According to BEEF-vdW on rescaled rev-vdW-DF2 geometries, Ru in place of one Mo atom in the top plane of the Mo(111) surface (remark: the same calculation in rev-vdW-DF2 missed its lab check on pure metals) has a formation energy of substitutional Ru on the Mo site (referenced to the elemental solids) of -0.26 eV and a seg. energy (ref. like site at depth 5.2 Å, negative favors this site) of -0.81 eV. According to rev-vdW-DF2, Cu(100) with one Cu atom 5.4 Å below the surface replaced by B (remark: this method missed its lab check on pure metals) has an energy change on replacing one copper atom with boron drawn from gaseous BH₃ less 3/2 H₂, the removed atom going to solid copper of 0.72 eV. According to r2SCAN+rVV10 on rescaled rev-vdW-DF2 geometries, Rh(100) with one Rh atom 3.7 Å below the surface replaced by Cu (remark: the same calculation in rev-vdW-DF2 missed its lab check on pure metals) has a formation energy of substitutional Cu on the Rh site (referenced to the elemental solids) of 0.40 eV. At the BEEF-vdW on rescaled rev-vdW-DF2 geometries level, O in place of one Sc atom in the top plane of the Sc-terminated ScSi(010) surface (axes c < a < b, O relaxes off the site) (remark: the same calculation in rev-vdW-DF2 missed its lab check on pure metals; run without spin, though it may be magnetic; metastable, as the impurity lies lower away from the site) shows a substitutional formation energy E_f (μ_O from gaseous H₂O minus H₂, μ_Sc from bulk solid Sc) of 1.25 eV and a seg. energy (ref. like site at depth 4.8 Å, negative favors this site) of -1.12 eV. According to BEEF-vdW on rescaled rev-vdW-DF2 geometries, substitutional Ge at the Ir site 2.3 Å below the Al/Ir-terminated IrAl(110) surface (remark: the same calculation in rev-vdW-DF2 missed its lab check on pure metals) has a formation energy of substitutional Ge on the Ir site (referenced to the elemental solids) of 2.50 eV and a seg. energy (ref. like site at depth 4.4 Å, negative favors this site) of -0.86 eV. At the RPBE on rescaled rev-vdW-DF2 geometries level, Sn substituting for one Ir atom 0.7 Å beneath the stepped Ir(211) surface (remark: the same calculation in rev-vdW-DF2 missed its lab check on pure metals) shows a formation energy of substitutional Sn on the Ir site (relative to bulk solid α-Sn and Ir) of -1.23 eV and a seg. energy (ref. like site at depth 4.6 Å, negative favors this site) of -2.12 eV. According to rev-vdW-DF2, platinum incorporated at one Al lattice site 5.4 Å beneath the Al₃Ti(110) surface (Al-terminated) (remark: this method missed its lab check on pure metals) has a formation energy of substitutional Pt on the Al site (referenced to the elemental solids) of -0.81 eV. According to RPBE on rescaled rev-vdW-DF2 geometries, phosphorus replacing one silicon atom in the topmost atomic plane of the cobalt/silicon-terminated (110) surface of CoSi₂ (remark: the same calculation in rev-vdW-DF2 missed its lab check on pure metals) has an energy change on replacing one silicon atom with phosphorus drawn from gaseous PH₃ less 3/2 H₂, the removed atom going to solid silicon of -0.25 eV and a seg. energy (ref. like site at depth 3.8 Å, negative favors this site) of -0.52 eV. At the BEEF-vdW on rescaled rev-vdW-DF2 geometries level, the Ru_Ir defect 0.8 Å beneath the Si-terminated (011) surface of IrSi (lattice parameters b < a < c) (remark: the same calculation in rev-vdW-DF2 missed its lab check on pure metals) shows a formation energy of substitutional Ru on the Ir site (referenced to the elemental solids) of 0.43 eV and a seg. energy (ref. like site at depth 3.5 Å, negative favors this site) of 0.12 eV. At the BEEF-vdW on rescaled rev-vdW-DF2 geometries level, substitutional H at the Al site 2.1 Å below the Al/Ni-terminated NiAl(110) surface (H sits at the side of the vacancy, whose formation is included) (remark: the same calculation in rev-vdW-DF2 missed its lab check on pure metals) shows a substitution energy (H taken from gaseous ½ H2, Al returned to solid Al) of 2.70 eV and a seg. energy (ref. like site at depth 4.2 Å, negative favors this site) of -0.05 eV. According to BEEF-vdW on rescaled rev-vdW-DF2 geometries, the W_Zr defect 4.6 Å beneath the Si-terminated (021) surface of ZrSi₂ (axes c < a < b) (remark: the same calculation in rev-vdW-DF2 missed its lab check on pure metals) has a formation energy of substitutional W on the Zr site (referenced to the elemental solids) of 2.28 eV. At the BEEF-vdW on rescaled rev-vdW-DF2 geometries level, substitutional Sn at the Si site 4.4 Å below the Co/Si-terminated CoSi(100) surface (remark: the same calculation in rev-vdW-DF2 missed its lab check on pure metals; the clean slab may be magnetic) shows a formation energy of substitutional Sn on the Si site (relative to bulk solid α-Sn and Si) of 2.55 eV. At the BEEF-vdW on rescaled rev-vdW-DF2 geometries level, Ti(0001) with one Ti atom 4.5 Å below the surface replaced by N (N moves off-site on relaxation) (remark: the same calculation in rev-vdW-DF2 missed its lab check on pure metals; magnetic, but relaxed without spin) shows an energy change on replacing one titanium atom with nitrogen drawn from gaseous NH₃ less 3/2 H₂, the removed atom going to solid titanium of -0.23 eV. According to rev-vdW-DF2, a single Pd-for-Ru substitution in the uppermost atomic plane of Ru(0001) (remark: this method missed its lab check on pure metals) has a formation energy of substitutional Pd on the Ru site (referenced to the elemental solids) of -0.28 eV and a seg. energy (ref. like site at depth 4.2 Å, negative favors this site) of -0.72 eV. According to rev-vdW-DF2, substitutional Ti at the Mo site 1.7 Å below the Si-terminated (101̄1) surface of hexagonal MoSi₂ (remark: this method missed its lab check on pure metals) has a formation energy of substitutional Ti on the Mo site (referenced to the elemental solids) of -0.55 eV and a seg. energy (ref. like site at depth 4.6 Å, negative favors this site) of -0.19 eV. At the rev-vdW-DF2 level, In in place of one Si atom 3.1 Å below the Ni-terminated δ-Ni2Si(100) surface (axes b < a < c) (remark: this method missed its lab check on pure metals; the clean slab may be magnetic) shows an energy change on replacing one silicon atom with indium drawn from gaseous InH₃ less 3/2 H₂, the removed atom going to solid silicon of -0.09 eV.